DFT results

Crystal  Case  Method  Remark  Segregation energy relative to a substitutional site in bulk NiSi (negative = favorable segregation) [eV]
Co substituting for Si at the (110) twin boundary in MnP-type NiSi  substituting on the most compressed Si site, one solute atom per 0.68 nm²  DFT (r2SCAN)  not checked against measurements  -0.83